Simulation summary

Calculations on V_Ni⁰ in NiCeB₄ in No. 139 (24-atom cell) with N12 yield an electronic DOS in a window of about ±0.4 eV centered on the Fermi energy of 1.138 states/eV per atom.

With r²SCAN, we obtain for CrW in No. 74 a lattice constant a of 3.023 Å, a unit-cell edge length b of 4.257 Å, a c of 8.542 Å, a mass density of 14.25 g/cm^3, a mean distance to the closest neighbouring atom of 2.593 Å and a shortest interatomic distance d_min of 2.581 Å.